Relaxed structures from a DFT study of an Al vacancy near the interface of pseudomorphic Al0.25Ga0.75N on GaN(0001)

They can include metastable forms and reference structures, such as a clean host or a free molecule. Learned potentials proposed many of the starting structures, and made any amorphous part.

A periodic cell (Al19Ga140N160, charge +1), relaxed in HSE06:
319
Lattice="12.7344 0 0 0 11.0283 0 0 0 25.7721" pbc="T T T"
N -0.001 1.84 0.716
N 3.182 1.838 0.672
N 6.366 1.84 0.716
N 9.55 1.838 0.672
N 1.589 4.593 0.716
N 4.776 4.593 0.716
N 7.956 4.594 0.716
N 11.143 4.594 0.716
N 3.182 7.354 0.717
N 6.366 7.352 0.672
N 9.55 7.354 0.715
N 12.733 7.352 0.672
N 1.592 10.108 0.716
N 4.772 10.108 0.716
N 7.96 10.108 0.716
N 11.139 10.108 0.716
Ga 1.595 0.922 1.339
Ga 4.769 0.922 1.339
Ga 7.962 0.921 1.338
Ga 11.136 0.921 1.338
Ga 3.182 3.67 1.339
Ga 9.549 3.67 1.338
Ga 1.585 6.435 1.338
Ga 4.779 6.435 1.338
Ga 7.953 6.436 1.338
Ga 11.146 6.436 1.338
Ga 6.366 9.184 1.338
Ga 12.733 9.184 1.338
Ga 6.366 3.676 1.351
Ga 12.733 3.676 1.351
Ga 3.182 9.19 1.351
Ga 9.549 9.19 1.351
N 1.592 0.92 3.296
N 4.772 0.92 3.296
N 7.959 0.919 3.295
N 11.139 0.919 3.295
N 3.182 3.673 3.296
N 6.366 3.676 3.303
N 9.549 3.674 3.294
N 12.733 3.676 3.303
N 1.588 6.433 3.295
N 4.776 6.433 3.295
N 7.956 6.434 3.294
N 11.142 6.434 3.294
N 3.182 9.19 3.303
N 6.366 9.188 3.295
N 9.549 9.189 3.302
N 12.733 9.188 3.295
Ga 3.182 1.837 3.932
Ga 6.366 1.836 3.927
Ga 9.549 1.838 3.93
Ga 12.733 1.836 3.927
Ga 1.591 4.595 3.927
Ga 4.773 4.595 3.927
Ga 7.959 4.596 3.926
Ga 11.139 4.596 3.926
Ga 3.182 7.35 3.925
Ga 6.366 7.351 3.93
Ga 9.549 7.351 3.928
Ga 12.732 7.351 3.93
Ga 1.589 10.109 3.928
Ga 4.775 10.109 3.928
Ga 7.957 10.109 3.927
Ga 11.141 10.109 3.927
N 3.182 1.837 5.891
N 6.366 1.836 5.887
N 9.549 1.838 5.886
N 12.733 1.836 5.887
N 1.591 4.595 5.887
N 4.773 4.595 5.887
N 7.959 4.596 5.884
N 11.139 4.596 5.884
N 3.182 7.35 5.883
N 6.367 7.351 5.886
N 9.549 7.352 5.886
N 12.732 7.351 5.886
N 1.589 10.109 5.887
N 4.775 10.109 5.887
N 7.958 10.108 5.885
N 11.14 10.108 5.885
Ga 1.589 0.918 6.515
Ga 4.775 0.918 6.515
Ga 7.959 0.917 6.514
Ga 11.139 0.917 6.513
Ga 3.182 3.677 6.515
Ga 6.368 3.677 6.511
Ga 9.549 3.676 6.516
Ga 12.73 3.677 6.511
Ga 1.59 6.434 6.513
Ga 4.774 6.434 6.513
Ga 7.959 6.432 6.516
Ga 11.139 6.432 6.516
Ga 3.182 9.188 6.511
Ga 6.368 9.189 6.514
Ga 9.549 9.189 6.517
Ga 12.73 9.189 6.514
N 1.589 0.917 8.48
N 4.774 0.917 8.48
N 7.959 0.917 8.473
N 11.138 0.917 8.472
N 3.182 3.676 8.48
N 6.369 3.677 8.472
N 9.549 3.676 8.475
N 12.728 3.678 8.471
N 1.589 6.435 8.473
N 4.774 6.435 8.473
N 7.959 6.432 8.476
N 11.139 6.432 8.476
N 3.182 9.185 8.472
N 6.369 9.188 8.473
N 9.549 9.19 8.479
N 12.729 9.188 8.473
Ga 3.182 1.837 9.091
Ga 6.373 1.84 9.094
Ga 9.549 1.838 9.102
Ga 12.724 1.84 9.093
Ga 1.583 4.6 9.094
Ga 4.78 4.599 9.094
Ga 7.961 4.596 9.106
Ga 11.137 4.597 9.106
Ga 3.182 7.348 9.105
Ga 6.368 7.351 9.102
Ga 9.549 7.351 9.107
Ga 12.73 7.351 9.102
Ga 1.588 10.099 9.093
Ga 4.776 10.1 9.094
Ga 7.957 10.109 9.106
Ga 11.14 10.109 9.106
N 3.181 1.837 11.082
N 6.373 1.841 11.055
N 9.549 1.839 11.061
N 12.725 1.841 11.054
N 1.583 4.599 11.055
N 4.781 4.599 11.055
N 7.961 4.597 11.069
N 11.137 4.597 11.069
N 3.182 7.344 11.07
N 6.368 7.35 11.061
N 9.549 7.351 11.069
N 12.73 7.351 11.061
N 1.589 10.098 11.054
N 4.775 10.098 11.055
N 7.954 10.112 11.069
N 11.143 10.112 11.069
Ga 1.582 0.913 11.642
Ga 4.78 0.913 11.644
Ga 3.181 3.683 11.644
Ga 7.962 0.92 11.698
Ga 11.135 0.92 11.697
Ga 6.369 3.677 11.685
Ga 9.549 3.673 11.701
Ga 12.728 3.677 11.684
Ga 1.583 6.436 11.697
Ga 4.78 6.435 11.698
Ga 7.958 6.434 11.701
Ga 11.14 6.434 11.701
Ga 3.182 9.185 11.684
Ga 6.369 9.184 11.698
Ga 9.549 9.19 11.692
Ga 12.729 9.184 11.697
N 1.358 0.783 13.574
N 5.005 0.782 13.577
N 6.374 3.68 13.645
N 12.723 3.68 13.644
N 3.18 3.947 13.577
N 3.182 9.18 13.644
N 9.549 9.19 13.644
N 8.003 0.934 13.665
N 11.095 0.934 13.664
N 9.549 3.64 13.668
N 7.934 6.447 13.667
N 11.165 6.448 13.667
N 1.548 6.468 13.666
N 4.816 6.468 13.666
N 6.382 9.142 13.665
N 12.716 9.143 13.665
Al 9.549 1.842 14.274
Ga 6.426 1.872 14.313
Ga 12.672 1.873 14.312
Ga 1.526 4.631 14.313
Ga 4.837 4.63 14.313
Ga 7.971 4.601 14.289
Ga 11.127 4.601 14.289
Ga 3.182 7.34 14.288
Al 6.384 7.349 14.274
Ga 9.549 7.356 14.287
Al 12.714 7.35 14.274
Ga 1.587 10.036 14.311
Ga 4.778 10.034 14.312
Ga 7.965 10.108 14.287
Ga 11.133 10.108 14.286
N 9.55 1.841 16.169
N 7.928 4.576 16.245
N 11.171 4.577 16.245
N 3.183 7.386 16.245
N 6.371 7.35 16.169
N 9.55 7.387 16.244
N 12.728 7.351 16.169
N 7.989 10.093 16.244
N 11.11 10.093 16.244
N 6.376 1.877 16.252
N 12.724 1.877 16.251
N 1.551 4.585 16.252
N 4.814 4.585 16.252
N 1.619 10.08 16.251
N 4.747 10.079 16.252
N 3.185 1.839 16.454
Al 9.55 9.188 16.849
Ga 1.543 0.891 16.87
Ga 4.825 0.89 16.872
Ga 7.979 0.919 16.861
Ga 11.121 0.919 16.861
Ga 3.183 3.734 16.873
Al 6.373 3.68 16.865
Ga 9.55 3.668 16.858
Al 12.726 3.68 16.865
Ga 7.956 6.436 16.857
Ga 11.144 6.436 16.856
Ga 1.577 6.451 16.862
Ga 4.788 6.451 16.862
Al 3.183 9.184 16.864
Ga 6.381 9.172 16.861
Ga 12.719 9.173 16.86
N 6.367 3.676 18.748
N 12.732 3.676 18.747
N 3.183 9.189 18.747
N 9.55 9.19 18.738
N 1.614 0.932 18.819
N 4.752 0.932 18.82
N 7.992 0.937 18.811
N 11.108 0.937 18.81
N 9.55 3.638 18.809
N 3.183 3.65 18.821
N 1.557 6.454 18.811
N 4.808 6.454 18.811
N 7.926 6.451 18.809
N 11.173 6.451 18.809
N 6.369 9.151 18.81
N 12.731 9.152 18.81
Al 3.183 1.838 19.412
Ga 6.375 1.848 19.43
Al 9.55 1.839 19.421
Ga 12.726 1.848 19.429
Ga 1.577 4.597 19.43
Ga 4.788 4.597 19.43
Ga 7.955 4.593 19.423
Ga 11.145 4.593 19.423
Ga 3.183 7.358 19.426
Al 6.37 7.351 19.421
Ga 9.55 7.361 19.419
Al 12.73 7.352 19.421
Ga 1.595 10.097 19.429
Ga 4.77 10.096 19.429
Ga 7.967 10.104 19.422
Ga 11.132 10.104 19.422
N 3.183 1.838 21.299
N 9.55 1.838 21.305
N -0.001 7.352 21.305
N 6.367 7.352 21.305
N 6.367 1.875 21.377
N 12.733 1.875 21.377
N 1.558 4.577 21.377
N 4.808 4.577 21.377
N 7.926 4.576 21.374
N 11.173 4.577 21.374
N 3.183 7.388 21.375
N 9.55 7.39 21.372
N 1.623 10.089 21.377
N 4.742 10.089 21.377
N 7.99 10.091 21.373
N 11.109 10.09 21.373
Ga 1.599 0.924 21.982
Ga 4.766 0.923 21.982
Ga 7.967 0.922 21.984
Ga 11.133 0.922 21.984
Ga 3.183 3.666 21.982
Al 6.368 3.677 21.985
Ga 9.55 3.667 21.983
Al 12.732 3.677 21.985
Ga 1.582 6.439 21.985
Ga 4.783 6.439 21.985
Ga 7.951 6.438 21.982
Ga 11.148 6.438 21.982
Al 3.182 9.189 21.985
Ga 6.368 9.18 21.984
Al 9.55 9.19 21.982
Ga 12.731 9.181 21.984
N 1.625 0.939 23.933
N 4.74 0.939 23.933
N 7.992 0.938 23.935
N 11.107 0.938 23.935
N 3.182 3.636 23.933
N 9.55 3.636 23.934
N 6.366 3.676 23.873
N 12.733 3.676 23.873
N 1.556 6.453 23.935
N 4.808 6.453 23.936
N 7.924 6.453 23.934
N 11.175 6.453 23.934
N 3.182 9.19 23.873
N 6.366 9.15 23.935
N 9.55 9.19 23.871
N 12.733 9.15 23.934
Ga -0.001 1.843 24.538
Al 3.183 1.838 24.547
Ga 6.366 1.843 24.538
Al 9.55 1.838 24.547
Ga 1.586 4.592 24.538
Ga 4.779 4.592 24.538
Ga 7.954 4.592 24.538
Ga 11.146 4.593 24.538
Ga 3.182 7.357 24.54
Al 6.367 7.352 24.547
Ga 9.55 7.357 24.538
Al 12.733 7.352 24.547
Ga 1.595 10.107 24.538
Ga 4.77 10.107 24.538
Ga 7.963 10.106 24.538
Ga 11.136 10.106 24.538

A periodic cell (Al19Ga140N160, charge +1, net moment 4 μB), relaxed in HSE06:
319
Lattice="12.7344 0 0 0 11.0283 0 0 0 25.7721" pbc="T T T"
N -0.001 1.84 0.717
N 3.183 1.838 0.672
N 6.366 1.84 0.717
N 9.55 1.837 0.672
N 1.589 4.593 0.717
N 4.776 4.593 0.717
N 7.956 4.594 0.717
N 11.144 4.594 0.717
N -0.001 7.352 0.672
N 3.183 7.354 0.718
N 6.366 7.352 0.672
N 9.55 7.354 0.716
N 1.593 10.108 0.717
N 4.772 10.108 0.717
N 7.96 10.108 0.717
N 11.14 10.108 0.717
Ga 1.596 0.921 1.339
Ga 4.769 0.921 1.339
Ga 7.963 0.921 1.338
Ga 11.137 0.921 1.338
Ga 3.182 3.67 1.339
Ga 9.55 3.67 1.338
Ga 1.585 6.435 1.338
Ga 4.779 6.435 1.338
Ga 7.953 6.436 1.338
Ga 11.146 6.436 1.338
Ga -0.001 9.184 1.339
Ga 6.366 9.184 1.339
Ga -0.001 3.676 1.352
Ga 6.366 3.676 1.352
Ga 3.182 9.19 1.352
Ga 9.55 9.189 1.351
N 1.593 0.92 3.296
N 4.772 0.92 3.296
N 7.959 0.919 3.295
N 11.139 0.919 3.295
N 3.182 3.673 3.296
N 6.366 3.675 3.304
N 9.55 3.674 3.294
N 12.733 3.675 3.304
N 1.588 6.433 3.295
N 4.776 6.433 3.295
N 7.956 6.434 3.294
N 11.143 6.434 3.294
N -0.001 9.188 3.295
N 3.182 9.19 3.304
N 6.366 9.188 3.295
N 9.55 9.189 3.302
Ga 3.182 1.837 3.932
Ga 6.366 1.836 3.928
Ga 9.55 1.838 3.93
Ga 12.733 1.836 3.928
Ga 1.592 4.595 3.928
Ga 4.773 4.595 3.928
Ga 7.96 4.596 3.926
Ga 11.14 4.596 3.926
Ga 3.183 7.35 3.925
Ga 6.367 7.351 3.93
Ga 9.55 7.351 3.928
Ga 12.733 7.351 3.93
Ga 1.589 10.109 3.928
Ga 4.776 10.109 3.928
Ga 7.957 10.109 3.927
Ga 11.142 10.109 3.927
N -0.001 1.836 5.887
N 3.183 1.837 5.891
N 6.366 1.836 5.887
N 9.55 1.838 5.886
N 1.591 4.595 5.887
N 4.774 4.595 5.887
N 7.96 4.596 5.884
N 11.14 4.596 5.884
N 3.183 7.35 5.883
N 6.367 7.351 5.886
N 9.55 7.352 5.886
N 12.732 7.351 5.886
N 1.59 10.109 5.887
N 4.776 10.109 5.887
N 7.959 10.108 5.885
N 11.141 10.108 5.885
Ga 1.589 0.918 6.515
Ga 4.775 0.918 6.515
Ga 7.959 0.917 6.513
Ga 11.14 0.917 6.513
Ga 3.182 3.677 6.515
Ga 6.369 3.677 6.511
Ga 9.55 3.676 6.516
Ga 12.731 3.677 6.511
Ga 1.59 6.434 6.513
Ga 4.774 6.434 6.513
Ga 7.959 6.432 6.516
Ga 11.14 6.432 6.516
Ga 3.182 9.188 6.511
Ga 6.369 9.189 6.514
Ga 9.55 9.189 6.517
Ga 12.73 9.189 6.514
N 1.59 0.918 8.481
N 4.775 0.918 8.481
N 7.96 0.917 8.472
N 11.139 0.917 8.472
N 3.182 3.676 8.481
N 6.37 3.678 8.471
N 9.55 3.676 8.475
N 12.729 3.678 8.471
N 1.59 6.436 8.472
N 4.775 6.436 8.472
N 7.959 6.432 8.476
N 11.14 6.432 8.476
N 3.182 9.185 8.472
N 6.37 9.188 8.472
N 9.55 9.19 8.479
N 12.729 9.188 8.472
Ga 3.182 1.837 9.091
Ga 6.375 1.84 9.093
Ga 9.55 1.838 9.101
Ga 12.725 1.84 9.093
Ga 1.583 4.6 9.093
Ga 4.782 4.6 9.093
Ga 7.962 4.597 9.106
Ga 11.138 4.597 9.106
Ga 3.182 7.348 9.105
Ga 6.369 7.351 9.102
Ga 9.55 7.351 9.107
Ga 12.73 7.351 9.102
Ga 1.588 10.099 9.093
Ga 4.777 10.099 9.093
Ga 7.958 10.109 9.106
Ga 11.141 10.109 9.106
N 3.183 1.837 11.085
N 6.374 1.841 11.053
N 9.55 1.84 11.06
N 12.725 1.841 11.053
N 1.583 4.599 11.054
N 4.783 4.6 11.053
N 7.962 4.597 11.069
N 11.138 4.597 11.069
N 3.183 7.344 11.07
N 6.369 7.351 11.061
N 9.55 7.351 11.069
N 12.73 7.351 11.061
N 1.589 10.098 11.054
N 4.776 10.098 11.054
N 7.955 10.112 11.069
N 11.144 10.112 11.069
Ga 1.582 0.913 11.642
Ga 4.783 0.913 11.642
Ga 3.183 3.686 11.642
Ga 7.963 0.921 11.697
Ga 11.136 0.921 11.697
Ga 6.37 3.677 11.684
Ga 9.55 3.673 11.7
Ga 12.729 3.677 11.684
Ga 1.583 6.436 11.697
Ga 4.781 6.436 11.697
Ga 7.959 6.434 11.701
Ga 11.14 6.434 11.701
Ga 3.182 9.185 11.684
Ga 6.37 9.184 11.697
Ga 9.55 9.19 11.692
Ga 12.729 9.184 11.697
N 1.35 0.779 13.573
N 5.015 0.778 13.573
N 6.374 3.68 13.644
N 12.724 3.68 13.644
N 3.182 3.957 13.573
N 3.182 9.181 13.644
N 9.55 9.189 13.644
N 8.005 0.934 13.664
N 11.094 0.934 13.665
N 9.549 3.639 13.668
N 7.934 6.447 13.667
N 11.165 6.447 13.667
N 1.548 6.469 13.666
N 4.817 6.47 13.666
N 6.383 9.141 13.665
N 12.715 9.141 13.665
Al 9.55 1.842 14.274
Ga 6.429 1.871 14.312
Ga 12.67 1.872 14.313
Ga 1.526 4.632 14.313
Ga 4.838 4.632 14.312
Ga 7.971 4.601 14.289
Ga 11.128 4.601 14.289
Ga 3.182 7.341 14.288
Al 6.385 7.35 14.274
Al 12.714 7.35 14.274
Ga 9.55 7.356 14.287
Ga 1.585 10.034 14.312
Ga 4.779 10.034 14.312
Ga 7.966 10.108 14.286
Ga 11.133 10.108 14.286
N 9.55 1.84 16.169
N 7.928 4.576 16.245
N 11.171 4.576 16.245
N 3.182 7.386 16.245
N 6.372 7.35 16.169
N 9.55 7.386 16.244
N 12.728 7.35 16.169
N 7.989 10.093 16.244
N 11.11 10.093 16.244
N 6.375 1.877 16.252
N 12.724 1.877 16.252
N 1.551 4.584 16.252
N 4.813 4.584 16.252
N 1.618 10.079 16.251
N 4.746 10.079 16.252
N 3.182 1.837 16.464
Al 9.549 9.188 16.849
Ga 1.541 0.889 16.873
Ga 4.824 0.889 16.874
Ga 7.978 0.919 16.861
Ga 11.121 0.919 16.861
Ga 3.182 3.733 16.874
Al 6.373 3.679 16.865
Ga 9.549 3.668 16.858
Al 12.726 3.679 16.865
Ga 7.955 6.435 16.857
Ga 11.144 6.435 16.857
Ga 1.577 6.451 16.862
Ga 4.788 6.451 16.862
Al 3.182 9.184 16.864
Ga 6.38 9.172 16.861
Ga 12.718 9.172 16.861
N 6.366 3.676 18.748
N 12.732 3.676 18.748
N 3.182 9.189 18.747
N 9.549 9.19 18.738
N 1.613 0.931 18.821
N 4.752 0.931 18.822
N 7.992 0.937 18.811
N 11.107 0.937 18.811
N 3.182 3.65 18.822
N 9.549 3.638 18.81
N 1.557 6.454 18.811
N 4.808 6.454 18.811
N 7.926 6.45 18.809
N 11.173 6.451 18.809
N 6.368 9.151 18.811
N 12.731 9.151 18.811
Al 3.183 1.837 19.413
Ga 6.375 1.848 19.43
Al 9.55 1.839 19.422
Ga 12.725 1.848 19.43
Ga 1.577 4.596 19.43
Ga 4.788 4.596 19.43
Ga 7.954 4.592 19.424
Ga 11.145 4.593 19.424
Ga 3.182 7.358 19.426
Al 6.37 7.351 19.421
Ga 9.55 7.36 19.42
Al 12.73 7.351 19.421
Ga 1.595 10.096 19.43
Ga 4.77 10.096 19.43
Ga 7.967 10.104 19.422
Ga 11.132 10.104 19.422
N 3.183 1.838 21.299
N 9.55 1.838 21.306
N 6.367 7.352 21.305
N 12.733 7.352 21.305
N 6.367 1.875 21.378
N 12.732 1.875 21.378
N 1.557 4.577 21.378
N 4.808 4.577 21.378
N 7.926 4.576 21.375
N 11.173 4.576 21.375
N 3.183 7.388 21.376
N 9.55 7.389 21.372
N 1.623 10.089 21.378
N 4.742 10.088 21.378
N 7.99 10.09 21.374
N 11.109 10.09 21.374
Ga 1.599 0.923 21.982
Ga 4.766 0.923 21.982
Ga 7.967 0.922 21.984
Ga 11.132 0.922 21.984
Ga 3.182 3.666 21.982
Al 6.368 3.676 21.985
Ga 9.55 3.667 21.984
Al 12.731 3.676 21.985
Ga 1.582 6.438 21.985
Ga 4.783 6.439 21.985
Ga 7.951 6.437 21.983
Ga 11.148 6.438 21.983
Al 3.182 9.188 21.986
Ga 6.368 9.18 21.984
Al 9.55 9.189 21.982
Ga 12.731 9.18 21.984
N 1.625 0.939 23.933
N 4.74 0.938 23.933
N 7.992 0.938 23.935
N 11.107 0.938 23.935
N 3.182 3.636 23.933
N 9.55 3.636 23.935
N 6.366 3.676 23.874
N 12.733 3.676 23.873
N 1.556 6.452 23.936
N 4.808 6.453 23.936
N 7.924 6.452 23.934
N 11.175 6.453 23.934
N 3.182 9.19 23.874
N 6.366 9.15 23.935
N 9.549 9.19 23.872
N 12.733 9.15 23.935
Ga -0.001 1.843 24.538
Al 3.183 1.837 24.547
Ga 6.366 1.843 24.538
Al 9.55 1.838 24.548
Ga 1.586 4.592 24.539
Ga 4.779 4.592 24.539
Ga 7.954 4.592 24.539
Ga 11.146 4.592 24.539
Ga 3.183 7.357 24.54
Al 6.367 7.352 24.548
Ga 9.55 7.357 24.538
Al 12.733 7.352 24.548
Ga 1.595 10.107 24.539
Ga 4.77 10.106 24.539
Ga 7.963 10.106 24.539
Ga 11.136 10.106 24.539

A periodic cell (Al19Ga140N160, net moment 3 μB), relaxed in HSE06:
319
Lattice="12.7344 0 0 0 11.0283 0 0 0 25.7721" pbc="T T T"
N -0.001 1.84 0.713
N 3.182 1.838 0.668
N 6.366 1.84 0.713
N 9.55 1.838 0.669
N 1.589 4.593 0.713
N 4.776 4.593 0.712
N 7.956 4.594 0.714
N 11.143 4.594 0.714
N 3.182 7.354 0.713
N 6.366 7.352 0.669
N 9.55 7.354 0.714
N 12.733 7.352 0.669
N 1.592 10.108 0.712
N 4.772 10.108 0.712
N 7.96 10.108 0.714
N 11.139 10.108 0.714
Ga 1.595 0.921 1.335
Ga 4.769 0.921 1.335
Ga 7.962 0.921 1.336
Ga 11.137 0.921 1.336
Ga -0.001 3.676 1.349
Ga 3.182 3.67 1.335
Ga 6.365 3.676 1.349
Ga 9.549 3.67 1.336
Ga 1.585 6.435 1.335
Ga 4.779 6.435 1.335
Ga 7.953 6.436 1.337
Ga 11.146 6.436 1.337
Ga -0.001 9.184 1.336
Ga 3.182 9.19 1.348
Ga 6.366 9.184 1.336
Ga 9.549 9.19 1.35
N 1.592 0.919 3.292
N 4.772 0.919 3.292
N 7.959 0.919 3.293
N 11.139 0.919 3.293
N 3.182 3.673 3.292
N 6.366 3.676 3.301
N 9.549 3.674 3.293
N 12.733 3.676 3.301
N 1.588 6.434 3.292
N 4.776 6.434 3.292
N 7.956 6.434 3.293
N 11.143 6.434 3.293
N 3.182 9.19 3.3
N 6.366 9.188 3.293
N 9.549 9.19 3.301
N 12.733 9.188 3.293
Ga 3.182 1.837 3.932
Ga 6.366 1.836 3.929
Ga 9.549 1.838 3.932
Ga 12.733 1.836 3.929
Ga 1.591 4.595 3.929
Ga 4.773 4.595 3.928
Ga 7.959 4.595 3.929
Ga 11.14 4.595 3.929
Ga 3.182 7.35 3.928
Ga 6.366 7.352 3.932
Ga 9.549 7.351 3.93
Ga 12.733 7.352 3.932
Ga 1.589 10.109 3.929
Ga 4.775 10.109 3.929
Ga 7.957 10.109 3.929
Ga 11.142 10.109 3.929
N 3.182 1.837 5.887
N 6.366 1.837 5.885
N 9.55 1.838 5.887
N 12.733 1.837 5.885
N 1.591 4.595 5.885
N 4.774 4.595 5.885
N 7.959 4.596 5.885
N 11.14 4.596 5.885
N 3.182 7.35 5.883
N 6.367 7.351 5.887
N 9.55 7.352 5.887
N 12.732 7.351 5.887
N 1.59 10.108 5.885
N 4.775 10.108 5.885
N 7.958 10.109 5.885
N 11.141 10.109 5.885
Ga 1.59 0.918 6.52
Ga 4.775 0.918 6.52
Ga 7.958 0.918 6.521
Ga 11.141 0.918 6.521
Ga 3.182 3.676 6.52
Ga 6.367 3.676 6.518
Ga 9.549 3.676 6.522
Ga 12.732 3.676 6.518
Ga 1.591 6.433 6.52
Ga 4.774 6.433 6.52
Ga 7.958 6.433 6.523
Ga 11.14 6.433 6.523
Ga 3.182 9.188 6.519
Ga 6.367 9.19 6.521
Ga 9.549 9.19 6.523
Ga 12.732 9.19 6.521
N 1.59 0.918 8.477
N 4.775 0.918 8.477
N 7.959 0.918 8.476
N 11.14 0.918 8.476
N 3.182 3.676 8.477
N 6.368 3.677 8.474
N 9.549 3.676 8.477
N 12.73 3.677 8.474
N 1.59 6.434 8.475
N 4.774 6.434 8.475
N 7.958 6.433 8.478
N 11.14 6.433 8.478
N 3.182 9.186 8.475
N 6.368 9.189 8.476
N 9.549 9.191 8.482
N 12.731 9.189 8.476
Ga 3.182 1.837 9.104
Ga 6.369 1.838 9.108
Ga 9.549 1.838 9.113
Ga 12.73 1.838 9.108
Ga 1.588 4.597 9.108
Ga 4.777 4.597 9.108
Ga 7.959 4.596 9.115
Ga 11.139 4.596 9.115
Ga 3.182 7.348 9.116
Ga 6.366 7.352 9.113
Ga 9.549 7.351 9.116
Ga 12.732 7.352 9.113
Ga 1.59 10.104 9.108
Ga 4.775 10.105 9.108
Ga 7.956 10.11 9.117
Ga 11.143 10.11 9.117
N 3.183 1.837 11.069
N 6.369 1.84 11.061
N 9.55 1.839 11.066
N 12.73 1.84 11.061
N 1.587 4.595 11.061
N 4.778 4.595 11.061
N 7.961 4.597 11.072
N 11.138 4.597 11.072
N 3.182 7.343 11.074
N 6.367 7.351 11.066
N 9.55 7.352 11.073
N 12.733 7.351 11.066
N 1.591 10.103 11.062
N 4.774 10.103 11.062
N 7.954 10.112 11.074
N 11.145 10.112 11.074
Ga 1.596 0.92 11.685
Ga 4.769 0.92 11.688
Ga 7.958 0.923 11.712
Ga 11.141 0.923 11.711
Ga 3.182 3.669 11.686
Ga 6.367 3.676 11.696
Ga 9.549 3.674 11.71
Ga 12.732 3.676 11.696
Ga 1.586 6.43 11.712
Ga 4.778 6.43 11.712
Ga 7.956 6.435 11.71
Ga 11.142 6.435 11.71
Ga 0.001 9.188 11.712
Ga 3.182 9.186 11.697
Ga 6.364 9.188 11.712
Ga 9.549 9.193 11.701
N 1.403 0.809 13.599
N 4.957 0.81 13.601
N 6.376 3.681 13.648
N 12.722 3.681 13.648
N 3.181 3.89 13.6
N 3.182 9.176 13.649
N 9.549 9.192 13.65
N 8.002 0.939 13.672
N 11.097 0.939 13.672
N 9.549 3.642 13.673
N 7.934 6.449 13.673
N 11.165 6.449 13.673
N 1.547 6.462 13.674
N 4.817 6.462 13.674
N 6.378 9.143 13.673
N 12.721 9.142 13.673
Al 9.549 1.842 14.279
Ga 6.393 1.863 14.309
Ga 12.703 1.864 14.31
Ga 1.551 4.606 14.31
Ga 4.812 4.607 14.31
Ga 7.965 4.598 14.292
Ga 11.133 4.598 14.292
Ga 3.182 7.339 14.29
Al 12.721 7.35 14.279
Al 6.378 7.351 14.279
Ga 9.549 7.358 14.29
Ga 1.597 10.066 14.309
Ga 4.768 10.068 14.309
Ga 7.959 10.113 14.289
Ga 11.139 10.112 14.289
N 9.55 1.84 16.175
N 7.929 4.577 16.25
N 11.17 4.578 16.25
N 3.182 7.384 16.249
N 6.371 7.351 16.175
N 9.55 7.388 16.248
N 12.728 7.35 16.175
N 7.989 10.093 16.248
N 11.11 10.093 16.247
N 6.377 1.877 16.255
N 12.722 1.877 16.255
N 1.55 4.584 16.255
N 4.814 4.585 16.255
N 1.618 10.078 16.254
N 4.746 10.078 16.254
N 3.182 1.837 16.371
Ga 1.575 0.909 16.84
Ga 4.789 0.909 16.84
Ga 3.182 3.693 16.84
Al 9.549 9.19 16.847
Ga 7.971 0.922 16.856
Ga 11.127 0.922 16.856
Al 6.369 3.678 16.858
Ga 9.549 3.668 16.856
Al 12.729 3.677 16.859
Ga 1.579 6.443 16.857
Ga 4.785 6.444 16.856
Ga 7.953 6.436 16.855
Ga 11.145 6.436 16.855
Al 3.182 9.186 16.857
Ga 6.373 9.177 16.856
Ga 12.725 9.177 16.856
N 6.367 3.677 18.747
N 12.731 3.676 18.747
N 3.182 9.188 18.746
N 9.549 9.19 18.74
N 1.612 0.931 18.811
N 4.752 0.931 18.811
N 7.993 0.937 18.812
N 11.106 0.937 18.812
N 9.549 3.638 18.812
N 3.182 3.651 18.812
N 1.556 6.454 18.812
N 4.808 6.455 18.812
N 7.926 6.451 18.811
N 11.172 6.451 18.811
N 6.369 9.151 18.811
N 12.729 9.151 18.811
Al 3.182 1.838 19.39
Ga 6.368 1.845 19.416
Al 9.549 1.838 19.416
Ga 12.731 1.845 19.416
Ga 1.583 4.593 19.416
Ga 4.782 4.594 19.416
Ga 7.952 4.591 19.418
Ga 11.146 4.591 19.418
Ga 3.182 7.359 19.417
Al 6.368 7.352 19.415
Ga 9.549 7.36 19.415
Al 12.731 7.352 19.415
Ga 1.595 10.103 19.416
Ga 4.769 10.103 19.416
Ga 7.966 10.105 19.415
Ga 11.133 10.105 19.416
N 3.182 1.838 21.289
N 9.55 1.838 21.305
N 6.367 7.352 21.304
N 12.732 7.352 21.304
N 6.367 1.875 21.373
N 12.732 1.875 21.373
N 1.557 4.577 21.373
N 4.807 4.577 21.373
N 7.926 4.577 21.374
N 11.173 4.577 21.374
N 3.182 7.388 21.374
N 9.55 7.39 21.373
N 1.622 10.089 21.373
N 4.742 10.089 21.373
N 7.99 10.09 21.373
N 11.108 10.09 21.373
Ga 1.6 0.924 21.97
Ga 4.764 0.924 21.97
Ga 7.965 0.923 21.976
Ga 11.134 0.923 21.976
Ga 3.182 3.665 21.97
Al 6.366 3.676 21.977
Ga 9.549 3.667 21.977
Al 12.732 3.676 21.977
Ga 1.583 6.437 21.976
Ga 4.782 6.437 21.976
Ga 7.95 6.438 21.976
Ga 11.148 6.438 21.977
Al 3.182 9.19 21.976
Ga 6.366 9.181 21.976
Al 9.549 9.19 21.977
Ga 12.733 9.181 21.976
N 1.625 0.939 23.928
N 4.739 0.939 23.928
N 7.992 0.938 23.932
N 11.107 0.938 23.932
N 3.182 3.635 23.928
N 9.549 3.636 23.933
N 6.366 3.676 23.869
N 12.733 3.676 23.869
N 1.556 6.452 23.932
N 4.808 6.453 23.932
N 7.923 6.453 23.932
N 11.175 6.453 23.932
N 3.182 9.19 23.869
N 6.366 9.15 23.932
N 9.549 9.19 23.87
N 12.733 9.15 23.932
Ga -0.001 1.842 24.532
Al 3.182 1.838 24.54
Ga 6.365 1.842 24.531
Al 9.549 1.838 24.543
Ga 1.587 4.591 24.532
Ga 4.778 4.591 24.531
Ga 7.953 4.592 24.533
Ga 11.146 4.592 24.533
Ga 3.182 7.357 24.533
Al 6.366 7.352 24.543
Ga 9.549 7.357 24.534
Al 12.733 7.352 24.543
Ga 1.595 10.107 24.531
Ga 4.769 10.107 24.531
Ga 7.962 10.106 24.533
Ga 11.137 10.106 24.533
